DFT results

Formula  Space group  Method  Lowest direct band-to-band transition energy minus band gap in DD-r2SCANH [eV]
ZnGeTeO6  #150  DD-r2SCANH with spin-orbit coupling  0.00
Cu2AuTaTe4  #111  DD-r2SCANH with spin-orbit coupling  0.63
MnAlSi  P4/mmm  DD-r2SCANH  0.44
Rb3Sc(BO3)2  #227  DD-r2SCANH with spin-orbit coupling  0.00
rhombohedral molybdenum disulfide  -  DD-r2SCANH with spin-orbit coupling  0.67
orthorhombic zinc germanium nitride  -  DD-r2SCANH with spin-orbit coupling  0.00
CaLuB3O7  Cmm2  DD-r2SCANH with spin-orbit coupling  0.13
NaAsSe2  Cc  DD-r2SCANH with spin-orbit coupling  0.07
BaAgP  #194  DD-r2SCANH with spin-orbit coupling  0.47
2H-silicon carbide  -  DD-r2SCANH  1.92
BeGeAs2  #122  DD-r2SCANH with spin-orbit coupling  0.46
Cs5SnP3  #62  DD-r2SCANH with spin-orbit coupling  0.11
SrPbO2  #11  DD-r2SCANH with spin-orbit coupling  0.25
LiAuGe2Cl6  #1  DD-r2SCANH with spin-orbit coupling  0.12
BaMgTaN3  #63  DD-r2SCANH with spin-orbit coupling  0.19
RbLi2I2Br  Pmn21  DD-r2SCANH with spin-orbit coupling  0.00
Ga2MoN4  R-3  DD-r2SCANH with spin-orbit coupling  0.00
CuAlS2 (copper aluminum disulfide)  #26  DD-r2SCANH with spin-orbit coupling  0.00
TiSn2GeO6  R3m  DD-r2SCANH with spin-orbit coupling  0.59
Zn4B6O13  #217  DD-r2SCANH with spin-orbit coupling  0.18
ZnSnTeO6  #102  DD-r2SCANH with spin-orbit coupling  0.00
CsIO3  R3m  DD-r2SCANH with spin-orbit coupling  0.00
KLaAlNbO6  #216  DD-r2SCANH with spin-orbit coupling  0.00
CdGeAs2 (cadmium germanium arsenide)  #33  DD-r2SCANH with spin-orbit coupling  0.00
Ba2ZnP2  #72  DD-r2SCANH with spin-orbit coupling  0.12
Be2TeSe  #115  DD-r2SCANH with spin-orbit coupling  0.00
InGeP  #31  DD-r2SCANH with spin-orbit coupling  0.00
Be2B2O5  #8  DD-r2SCANH  0.02
NaAgI2  #123  DD-r2SCANH with spin-orbit coupling  1.01
HfZr3O8  #1  DD-r2SCANH with spin-orbit coupling  0.21
AlAsO3 (aluminum arsenite)  #148  DD-r2SCANH with spin-orbit coupling  0.67
ZnO (zinc oxide)  -  DD-r2SCANH with spin-orbit coupling  0.00